According to RPBE, hexagonal Be$_{2}$Zr (P6/mmm) (remark: the lattice has imaginary phonons at 295 K in one or more functionals) has a lattice constant a of 3.8376 Å and a lattice constant c of 3.2674 Å. When it is measured, a = 3.82, c = 3.25 Å (AlB2 type).
At the PBEsol on rescaled r2SCAN geometries (VASP) level, As on Si's site at the intrinsic stacking fault on (111) in SiC (F-43m) (charge +1, relative to its site in the bulk on the polar fault's lower-energy side) (remark: not checked against measurements; uncertain by about 0.01 eV from the potential step across the fault) shows a site energy (0.3 Å from the fault's middle towards the cation face, in hexagonal stacking) of 0.139 eV, a site energy (2.2 Å from the fault's middle towards the anion face, in hexagonal stacking) of 0.230 eV and a site energy (2.8 Å from the fault's middle towards the cation face, in cubic stacking) of 0.033 eV.
At the RPBE//r2SCAN+rVV10 level, the reaction EtSH → SEt* + H* (by S-H scission; EtSH = ethanethiol) on bare W(110) (1.13 nm² cell) (remark: not checked against measurements) shows a reaction energy (from the separated reactants to the adsorbed products) of -2.42 eV.
According to PBE0-D3(BJ)/SMD//B3LYP-D4 with no outer waters, the formation of [SbF$_{2}$(OH)(H$_{2}$O)$_{2}$] from [SbF(OH)$_{2}$(H$_{2}$O)] and HF in aqueous solution (remark: not checked against measurements, and ωB97M-V/SMD's mean absolute error on binding constants is 8.1 log units) has a log10 of the equilibrium constant at 25 °C of 3.9.
According to r2SCAN+rVV10, Pca2₁ HfO$_{2}$ with 3.12% Mg on cation sites, compensated by vacancies on 1.56% of O sites ((001) film at +1% biaxial strain, one quasi-random Hf31MgO63 cell, uniform polarization reversal through the tetragonal structure) (remark: this method missed its lab check; the tetragonal structure is distorted; real films switch at far lower fields) has an intrinsic coercive field from the path's steepest slope (forward) of 16.5 MV/cm and an intrinsic coercive field from the path's steepest slope (backward) of 13.8 MV/cm.
According to ωB97M-V//ωB97X-D3(BJ), the gas-phase dissociative ionization e⁻ + tBuCl → CH3CCl(CH2)CH3 + H⁺ + 2 e⁻ (parent molecule: tert-butyl chloride) has a thermochemical threshold energy at 0 K of 17.76 eV.
According to ωB97X-D3(BJ), gaseous AlCl2(NC4H8)⁻ (doublet, anion of: dichloro(pyrrolidino)aluminium) has a zero-point energy of 3.319 eV.
At the DD-PBE0 on r2SCAN+rVV10 geometries level, perovskite-type SrTiO$_{3}$ co-doped on the Ti sublattice with 1 Y and 1 Nb per 4 formula units (lowest arrangement found, stress-free, space group P1) (remark: not checked against measurements) shows a calculated band gap of 4.54 eV.
According to B3LYP-D4/C-PCM with 12 explicit outer waters, aqueous [Si(C2O4)2(OH)2]²⁻ (octahedral, singlet, ligand bound by 4 carboxyl O; ligand, in any protonation state: oxalate) has a mean bond length from Si to the ligand's carboxyl O of 1.839 Å, a mean bond length from Si to hydroxide of 1.708 Å, a number of hydrogen bonds donated to the outer waters of 2 and a number of hydrogen bonds accepted from the outer waters of 9.
At the r2SCAN-D4//ωB97X-D3(BJ) level, the gas-phase dissociative electron attachment e⁻ + RuCpEt → RuCp + C2H5⁻ (remark: not checked against measurements) shows a thermochemical threshold energy at 0 K of 3.52 eV.
According to r2SCAN+rVV10, a freestanding AlN thin film with (10-10) orientation and 2 cation layers derived from the wurtzite structure (P63mc) (bare) (remark: not checked against measurements; it may have no barrier to the lower form; only metastable) has a polar displacement in the film's middle as a share of the bulk's (along the bulk's direction) of 116 %, a polar displacement of the cations relative to the anions in the film's middle (in-plane magnitude) of 0.681 Å and a polar displacement of the cations relative to the anions in the film's middle (out-of-plane magnitude) of 0.000 Å.
According to transition-state theory on r2SCAN+rVV10, the reaction Hf(NMe2)4 → C8H23HfN4* + H* (by C-H scission; Hf(NMe2)4 = tetrakis(dimethylamido)hafnium) at a full inhibitor layer of bis(dimethylamino)dimethylsilane (bound by SiMe2(NMe2)2 → SiC6H17N2* + ½ H2; 2.0 per nm²), less one molecule per cell, on clean Mo(110) surface (1.54 nm² cell, gas at 10 Pa) (remark: not checked against measurements; an unconfirmed saddle; the inhibitors move aside, over an unknown barrier; with estimated vibrations) has a Arrhenius activation energy of the reaction from the adsorbed state (250 °C) of 0.57 eV, a log10 of the prefactor of the reaction from the adsorbed state in s⁻¹ (250 °C) of 13.1, a log10 of the rate constant of the reaction from the adsorbed state in s⁻¹ (250 °C) of 7.6, a log10 of the reverse rate constant in s⁻¹ (250 °C) of 0.9 and a log10 of the reaction probability per collision (250 °C) of -0.9.
According to self-consistent HSE06 on r2SCAN+rVV10 geometries, the TaN/Al$_{0.67}$Sc$_{0.33}$N/TaN stack in short circuit ((0001)-oriented wurtzite film, Ta-terminated (111) electrodes) (8 cation planes thick, ordered alloy with zigzag chains of the rarer cation, rock-salt TaN strained to fit the film, abrupt single-domain model) (remark: the same calculation in HSE06 missed its lab check; the electrode is strained by up to 5.4%; a band edge is near the Fermi level in r2SCAN+rVV10, so carriers may spill into the film; a hybrid is unreliable in the metal) has an electron barrier (interface that the polarization points away from) of 1.23 eV, an electron barrier (interface that the polarization points toward) of 0.34 eV, a hole barrier (interface that the polarization points away from) of 2.76 eV and a hole barrier (interface that the polarization points toward) of 3.65 eV.
At the HSE06 on r2SCAN geometries level, an O atom (bonded to 1 In and 3 Zn at 1.89 to 2.14 Å) in non-crystalline In-Zn oxide of metal composition In:Zn = 1:3 (defect-free, quenched sample 1) (remark: such values missed their lab check; a learned potential made the glass) shows a quadrupole coupling C_Q of ¹⁷O of 1.96 MHz.
According to LAK ΔSCF on r2SCAN geometries, a Ga atom (neighbours O at 1.81, 1.82, 1.86 and 2.00 Å; nearest metal Ga at 3.14 Å; 2.42 Å from the defect) at interstitial H (charge +1; as a hydroxyl; nearest metals Ga at 2.4 Å, Zn at 2.8 Å, In at 2.8 Å, In at 3.4 Å and In at 3.5 Å) in amorphous In-Ga-Zn-O (In:Ga:Zn = 2:3:1) (remark: not checked against measurements; a learned potential made the glass; without the cell's charged background, about 0.2 eV higher per unit of positive charge) has a core-level Ga 2p binding-energy shift (relative to its element's mean in the defect-free film) of 0.48 eV.
According to scalar-relativistic PBE0, an isolated neutral P–Tl atom pair (lowest electronic state found, relative to the separate atoms) (remark: not checked against measurements) has an interaction energy (0.25 Å apart) of 11215.9 eV, an interaction energy (0.3 Å apart) of 7197.3 eV, an interaction energy (0.35 Å apart) of 4858.0 eV, an interaction energy (0.4 Å apart) of 3388.3 eV, an interaction energy (0.45 Å apart) of 2413.0 eV and an interaction energy (0.5 Å apart) of 1755.5 eV.